First-principles data

a free-standing (101) film of 4 cation layers cut from polar orthorhombic (Pca21) ZrO2, polar axis c, 1×2 cell, with 1 × (O²⁻ added on the positive face and O²⁻ taken off on the negative face) per 74 Å² cell
functional: one-shot HSE06 on r²SCAN+rVV10 orbitals and geometries
remark: not checked against measurements; the bare film is only metastable; it may have no barrier to the lower form; only metastable
energy change relative to the bare film per pair of surface charges added (negative = favorable): -0.321 eV
ionization energy shift with respect to the bare film (referenced to the bulk band edge, average of both faces): 0.53 eV

free-standing HfO<sub>2</sub> slab (parent phase: polar orthorhombic Pca21, orientation: (010), cation layers: 2), c as the polar axis, uptake of 2 H<sub>2</sub>O per surface in a 26 Å² cell
functional: LDA on r²SCAN+rVV10 geometries
remark: the same calculation in r2SCAN+rVV10 missed its lab check; the bare film is only metastable
adsorption energy per H<sub>2</sub>O relative to the bare film (negative if favorable): -2.041 eV

free-standing Hf<sub>0.5</sub>Zr<sub>0.5</sub>O<sub>2</sub> slab (parent phase: polar orthorhombic Pca21, orientation: (100), cation layers: 6), spontaneous polarization along c, Hf/Zr/Hf/Zr plane sequence, top and bottom surfaces each with 1 NH<sub>3</sub> added per 26 Å²
functional: PBEsol on r²SCAN+rVV10 geometries
remark: not checked against measurements; the bare film is only metastable
adsorption energy per NH<sub>3</sub> relative to the bare film (negative if favorable): -1.250 eV